Computed values

Calculations on H_i near the SiO2/4H-SiC(0001) and (000-1) interfaces (structure model 3) (0.1 Å into the amorphous SiO2 from interface 2, the C face, (000-1), of 4H-SiC against SiO2, bonded to 1 C at charge +1, bonded to 1 Si at charge -1) with HISS (remark: one site in one model; its depth differs with its charge; the same calculation in HSE06 missed its lab check) yield an effective correlation energy U (charge 0) of -1.31 eV.